Crystal & Space group & Method & Result \\
\hline
monoclinic WSr2NaO6 & #14 & r2SCAN & spin polarization of the current -100 % \\
BaCo2(PO4)2 & R-3 & r2SCAN+U & stiffness coefficient c11 201 GPa; stiffness coefficient c12 76.0 GPa; stiffness coefficient c13 44.4 GPa; stiffness coefficient c33 75.8 GPa; stiffness coefficient c44 43.5 GPa; stiffness coefficient c14 -7.4 GPa \\
orthorhombic Sn6PdSr & #38 & r2SCAN & stiffness coefficient c11 82.9 GPa; stiffness coefficient c12 32.8 GPa; stiffness coefficient c13 35.7 GPa; stiffness coefficient c22 72.5 GPa; stiffness coefficient c23 33.1 GPa; stiffness coefficient c33 52.6 GPa \\
cubic Ru2ZrSc & #225 & r2SCAN & volume per atom 17 Å³/atom \\
tetragonal Zn2Mg9Ba & #141 & r2SCAN & unscreened Drude ħω_p 3.05 eV; unscreened plasma energy (minimum over polarisation directions) 2.71 eV; energy of the lowest plasmon mode 10.30 eV; −ε1/ε2 at 633 nm 0.97; solar energy absorption of an opaque layer 24 %; visible light transmittance of a 10 nm film 18 % \\
trigonal NiBaIO6 & #149 & r2SCAN & EFG Vzz (Ba) -16.6 ×10²¹ V/m²; EFG asymmetry (Ba) 0.06; abs(CQ) for Ba 94.7 MHz; highest nuclear quadrupole resonance frequency of barium 47.4 MHz; EFG Vzz (Ni) 9.40 ×10²¹ V/m²; EFG asymmetry (Ni) 0.26 \\
orthorhombic SnIn2Pd3Sc3 & #38 & r2SCAN & lightness in the CIE L*a*b* color space 79; a* (CIELAB colour) -1; b* value 8; colour coordinate C* (CIELAB) 8 \\
orthorhombic Al4PdIrCa2 & #38 & r2SCAN & B0 61 GPa \\
Li8N2Po & I41md & r2SCAN & energy above the convex hull 0.0 meV/atom; cohesive energy per atom 2.84 eV atom⁻¹; ρ 3.60 g/cm^3; formation energy with SOC -0.601 eV atom⁻¹ \\
cubic ZnMn4Ta & #216 & r2SCAN & reflectivity for light of wavelength 450 nm 58 %; reflectivity for light of wavelength 550 nm 63 %; reflectivity for light of wavelength 633 nm 65 %; reflectivity for light of wavelength 650 nm 65 % \\
monoclinic InYTe2 & #12 & r2SCAN+rVV10 & EFG Vzz (Y) -0.52 ×10²¹ V/m²; EFG asymmetry (Y) 0.65; EFG Vzz (In) 6.09 ×10²¹ V/m²; EFG asymmetry (In) 0.80; abs(CQ) for In 114 MHz; highest nuclear quadrupole resonance frequency of indium 17.9 MHz \\
VCr & Pm-3m & r2SCAN & volume per atom 13 Å³/atom \\